DFT results

Compound, System, Method, Remark, Gallium-71 quadrupolar coupling C_Q [MHz], η (EFG)
a-InGaZnO4 (cooling rate 270 K/ps), "Ga atom (bonded to 4 O at 1.81 to 1.86 Å), sample 7, generated by quenching, no defect introduced", r2SCAN, such values missed their lab check; a learned potential made the glass, 12.0, 0.59